Simulation summary

Compound	Symmetry	Case	Functional	Remark	Result
RaNiSi	C2/m	-	r²SCAN	-	atomic volume 26.3 Å^3/atom
CuNa₂KO₂	I4mm, #107	-	r2SCAN+rVV10	-	net magnetic moment μ 0.00 μB per atom
cubic GaN crystal with 10^15 magnesium atoms per cubic centimeter, grown at 1030 °C and anion share 1 in a hydrogen ambient of 10^0 bar and subsequently heat-treated at 975 °C	-	-	HSE (33% exact exchange)	hydrogen from H2 or its compound with the anion, whichever gives it the lower chemical potential	acceptor ionization energy 0.351 eV
TiC on 1.2 nm HfO2 and 0.4 nm SiO2, oxygen plane with 3 C, contact plane with 4 Ta	-	-	our DFT code (PBE)	-	transistor threshold voltage V_TH 0.227 V; channel charge Q_ch/q 11.3 10¹²/cm²; effective work function 4.41 eV; separation work 8.01 J m⁻²
Cu₄LaCa	P6/mmm, #191	-	r²SCAN	-	net magnetic moment μ 0.00 μB per atom
PbSi₂O₆	P4₂/mnm, #136	-	HSE06	-	computed energy band gap 3.19 eV
(110)-oriented AuMgAs surface	F4̄3m, #216	-	r²SCAN	-	E_vac − E_F 4.25 eV
+0.5% strained Si surface made up of H-Si-Si-F dimers	-	-	VASP (PBE, half hole)	-	Si(2p) core-electron binding energy shift at the right atom 1.11 eV
LuK₃I₆	C2, #5	-	HSE06	-	computed energy band gap 4.77 eV
Cu₃BiTl₂Se₄	P1̄, #2	-	r2SCAN+rVV10	-	D_calc 7.84 g/cm3; decomposition energy (negative if stable) 41 meV/atom; cohesive energy 3.36 eV per atom
BeMn₃Zr₃As₂	P6̄2m, #189	-	r²SCAN	-	atomic volume 16.1 Å^3/atom
Si: silicon with 2 Sn added and 3 Si removed, structure 1195c1	-	-	r²SCAN	-	energy referenced to the starting point -0.28 eV
ZnCaSi₃O₈	P1̄, #2	neutral O-site vacancy, O-rich	r²SCAN	-	E_form 5.12 eV
Ti₂Ge₃Se	Cmcm, #63	-	r²SCAN	-	D_calc 6.55 g/cm3; decomposition energy (negative if stable) 47 meV/atom; cohesive energy 4.55 eV per atom; DOS(E_F) 0.26 per eV per atom
(001)-oriented ThNTe surface	I4/mmm, #139	-	r2SCAN+rVV10	-	E_vac − E_F 6.40 eV
GaAlSiO5	P-1	gap: G0W0, wavelength: 589, thickness: 500	G0W0 from r2SCAN	-	computed target G0W0 bandgap for the scissors-shifted spectrum 7.77 eV
(110)-oriented Pt₇Si₃ surface	Im3̄m, #229	-	r²SCAN	-	surface energy 0.54 J m⁻²
PbLa₃	Pm3̄m, #221	-	PBE	-	net magnetic moment μ 0.00 μB per atom
Rb2Pd3Sb	R-3m	-	r²SCAN	-	D_calc 7.34 g/cm3; decomposition energy (negative if stable) 69 meV/atom; cohesive energy 2.99 eV per atom; DOS(E_F) 0.27 per eV per atom
atom of indium dislodged from its site in an AlAs lattice held at +2.4% strain	-	-	VASP (LDA)	-	threshold displacement energy 9.94 eV; FP formation energy 5.23 eV; activation energy for return 0.298 eV; volume change due to lattice relaxation around the pair -1.12 Å^3
AlPb₂SbO₆	Fm3̄m, #225	-	r2SCAN+rVV10	-	D_calc 9.19 g/cm3; decomposition energy (negative if stable) 60 meV/atom; cohesive energy 4.90 eV per atom
gasparite-(La) (LaAsO₄)	-	-	HSE06	-	computed minimum vertical gap between the valence and conduction bands 6.52 eV
Ni12Sn3Te2	I4mm	-	r²SCAN	-	D_calc 9.26 g/cm3; decomposition energy (negative if stable) 23 meV/atom; cohesive energy 4.26 eV per atom
Zn4SiTe6	C222	-	r2SCAN+rVV10	-	atomic volume 29.1 Å^3/atom
VSmB₄	Pbam, #55	-	r²SCAN	4f moments left out	net magnetic moment μ 0.00 μB per atom
AlBa₂KTe₄	I4̄2m, #121	-	r2SCAN+rVV10	-	D_calc 4.94 g/cm3; decomposition energy (negative if stable) 67 meV/atom; cohesive energy 3.86 eV per atom
Na₄CO₄	P1̄, #2	-	r²SCAN	-	formation enthalpy -1.62 eV per atom
InSnF3	P212121	-	r²SCAN	-	DOS effective mass of electrons m_de 1.64 m₀; lightest principal electron mass 0.34 m₀; electron effective mass in the heaviest direction 1.92 m₀; energy separation to the next conduction band at the CBM 0.06 eV; density of states effective mass of holes m_dh 3.79 m₀; hole effective mass in the lightest direction 1.46 m₀
Mg₄YCa₂Ge₄	Immm, #71	-	r²SCAN	-	D_calc 3.81 g/cm3; cohesive energy 3.38 eV per atom; DOS(E_F) 0.124 per eV per atom
Sr2CuNiN2	P21/m	-	r²SCAN	-	D_calc 4.98 g/cm3; decomposition energy (negative if stable) 42 meV/atom; cohesive energy 4.18 eV per atom
RuGdC	P6̄m2, #187	-	r²SCAN	-	atomic volume 15.8 Å^3/atom
(110)-oriented RhNiY₂ surface	Fm3̄m, #225	no spin	r²SCAN	-	surface energy 1.24 J m⁻²